Simulation summary

[r²SCAN] orthorhombic AgBiPdS₃ in P2₁2₁2₁, No. 19: mh* (∥ b) = 1.1 m_0, hole effective mass along [001] = 1.3 m_0, mh* (∥ a) = 3.1 m_0
[r2SCAN+rVV10] monoclinic Tl₂Nb₃Br₉ in C2/m, No. 12: mh* (∥ b) = 2.2 m_0, effective mass of holes at 5° to the a-axis = 3.9 m_0, effective hole mass along a direction tilted 5° from the normal to the a–b plane = 18 m_0
[r²SCAN] 6H-perovskite Ba₃ErRu₂O₉: valence-band hole effective mass within the ab plane = 2.9 m_0
[r2SCAN+rVV10] XeF3 in P21/c: mh* (∥ b) = 9.5 m_0, effective hole mass along a direction tilted 7° from the normal to the a–b plane = 10 m_0, effective mass of holes at 7° to the a-axis = 33 m_0
[r2SCAN+rVV10] tetragonal Ag₂GaAlTe₄ in I4̄, No. 82: valence-band hole effective mass within the ab plane = 0.61 m_0, hole effective mass along [001] = 0.34 m_0
[r2SCAN+rVV10] Ba4PCl5 in Immm: mh* (∥ a) = 1.6 m_0, mh* (∥ b) = 32 m_0
[r2SCAN+rVV10] Bi4MnSe7 in C2/m: mh* at 16° from [101̄] = 0.95 m_0, mh* at 12° from [101] = 1.1 m_0, mh* (∥ b) = 1.9 m_0
[r2SCAN+U+rVV10] triclinic RbIn₂TiBr₆ in P1̄, No. 2: effective mass of holes at 5° to the a-axis = 1.0 m_0, mh* at 18° from [11̄1̄] = 2.4 m_0, mh* at 16° from [011̄] = 4.5 m_0
[r2SCAN+rVV10] trigonal Bi₂Se₂IBr in P3m1, No. 156: valence-band hole effective mass within the ab plane = 1.4 m_0, hole effective mass along [001] = 3.4 m_0
[r2SCAN+U] BiNi2SnO6 in R3: valence-band hole effective mass within the ab plane = 7.6 m_0
[r2SCAN+rVV10] monoclinic Cs₂Li₂PuTe₄ in C2/m, No. 12: mh* (∥ a) = 0.99 m_0, mh* (∥ b) = 3.3 m_0, mh* (⊥ ab plane) = 6.2 m_0
[r²SCAN] monoclinic Na₂MgZnF₆ in P2₁/c, No. 14: mh* (∥ b) = 13 m_0, effective hole mass along a direction tilted 14° from the normal to the a–b plane = 34 m_0
[r²SCAN] InAlP2 in I-42d: valence-band hole effective mass within the ab plane = 0.58 m_0, hole effective mass along [001] = 0.56 m_0
[r2SCAN+rVV10] triclinic C₁₁H₉Cl₂N₃O₄ in P1̄, No. 2: hole effective mass mh* at 3° from [001] = 4.3 m_0, effective mass of holes at 9° to the a-axis = 6.2 m_0
[r²SCAN] MgAl2O4 in P3m1: valence-band hole effective mass within the ab plane = 4.5 m_0
[r2SCAN+rVV10] monoclinic PbSe₂ in C2/m, No. 12: effective mass of holes at 6° to the a-axis = 0.60 m_0, mh* (∥ b) = 0.77 m_0, effective hole mass along a direction tilted 6° from the normal to the a–b plane = 3.0 m_0
[r²SCAN] trigonal La₃PdGa₅O₁₄ in P321, No. 150: valence-band hole effective mass within the ab plane = 20 m_0, hole effective mass along [001] = 2.3 m_0
[r2SCAN+rVV10] GeBr2F10 in P21/c: mh* at 19° from [101] = 8.7 m_0, mh* at 4° from [101̄] = 23 m_0
[r2SCAN+U] tetragonal Na₂Mn₂O₃ in P4₃2₁2, No. 96: valence-band hole effective mass within the ab plane = 2.2 m_0
[r2SCAN+U+rVV10] monoclinic Pb₂Mn₃O₈ in C2/m, No. 12: hole mass 17° off the bc-plane normal = 1.2 m_0, hole effective mass mh* at 17° from [001] = 2.5 m_0, mh* (∥ b) = 4.1 m_0
[r2SCAN+U+rVV10] KHg2MnBr8 in P-1: mh* at 3° from [011] = 0.69 m_0, mh* at 13° from [110] = 2.7 m_0, mh* at 13° from [11̄1] = 26 m_0
[r2SCAN+U+rVV10] monoclinic ZnCo₂Cl₆ in C2/c, No. 15: mh* (∥ a) = 4.4 m_0, mh* (∥ b) = 5.0 m_0, mh* (⊥ ab plane) = 7.9 m_0
[r2SCAN+rVV10] SeS2 in C2: hole effective mass along [001] = 0.53 m_0, mh* (∥ b) = 1.3 m_0, mh* normal to the bc plane = 1.3 m_0
[r²SCAN] rhombohedral GaCrV₃Se₈ in R3m, No. 160: valence-band hole effective mass within the ab plane = 2.3 m_0, hole effective mass along [001] = 2.5 m_0